First-principles data

DFT (PBEsol) run on Li6ZrSn [Amm2] finished: E_form = 0.0 eV/atom
revTPSS run on VPt [P21/m] finished: near-Fermi-level density of states (DOS, window half-width ≈ 0.2 eV) = 0.992 states/eV per atom, mean Fermi velocity ⟨vF⟩ = 3.172 10⁵ m/s
HSE06 hybrid DFT run on Nb2Pt [I4/mcm] (remark: without LO-TO splitting) finished: ω_max(Γ) = 275 cm^-1
HSE06 hybrid DFT run on SrRu2GeAs [I4mm], +3% biaxial strain in the (001) plane finished: calculated band gap = 0.0 eV
r2SCAN meta-GGA run on Li6YLuP4 [C2/m], cell parameters taken from Li6YLuAs4 finished: frequency of the lowest Γ-point optical mode (negative values denote imaginary frequencies) = 77.49 cm^-1
PBEsol+DMFT run on D019 Fe3Ga [P63/mmc], -0.8% biaxial strain in the (10-10) plane finished: maximum dynamically screened moment of a d shell in the paramagnetic state = 1.472 μB, largest equal-time local magnetic moment of any d shell = 2.182 μB, effective mass enhancement = 3.758
DFT (PBEsol) run on TiRu2RhAl2 [Cmmm] (remark: without LO-TO splitting) finished: ω_max(Γ) = 351 cm^-1
HISS run on Sr6Cu2AuBi3 [Immm] (remark: doubtful) finished: me* = 0.20 mₑ
DFT (PBEsol) run on Li2SiS3 [Cmc2_1], external pressure of 8 GPa finished: atomic volume = 17 Å³ per atom
DFT (PBEsol) run on ordered Al0.5Ga0.5N [P3m1], m/n superlattice, m = 3, n = 3 finished: Tr(κL)/3 at 300 K = 124.4 W m-1 K-1, κL (⊥ c, 300 K) = 155.6 W m-1 K-1, κph ∥ c at 300 K = 61.87 W m-1 K-1, directionally averaged lattice thermal conductivity at 300 K without isotope scattering = 134.5 W m-1 K-1
DFT (PBEsol) run on WSe3 [Pbcm] finished: B0 = 8 GPa
r2SCAN meta-GGA run on TaVN [P-3m1], on the lattice of TaNbN finished: average distance from each atom to its closest neighbor = 2.149 Å, average of the 3 shortest interatomic distances from the V site = 2.086 Å
MACE-MPA-0 (machine-learned potential) run on NaSc2NbO6 [R3] finished: Hill shear modulus = 57.22 GPa, aggregate Young's modulus Y (VRH) = 147.3 GPa, second-order elastic constant C11 = 215.5 GPa, second-order elastic constant C12 = 99.45 GPa, second-order elastic constant C13 = 57.39 GPa, second-order elastic constant C33 = 187.8 GPa
HSE06 hybrid DFT run on Hf2CuH2 [I4/mmm] (remark: doubtful: it relaxed to a cell whose proportions differ from the given one's by over 8%) finished: second-order elastic constant C33 = 191.5 GPa, second-order elastic constant C44 = 55.36 GPa, νH = 0.341, longitudinal wave speed cL in a polycrystal = 4.255 km s⁻¹, shear sound speed (polycrystalline) = 2.090 km s⁻¹, Debye temperature derived from elastic moduli = 304.7 K
TASK run on MgPb3Sn2S6 [P3m1] finished: me* = 0.29 mₑ
HSEsol run on Ca2ZnNi2 [Immm], -0.8% biaxial strain in the (100) plane finished: calculated band gap = 0.0 eV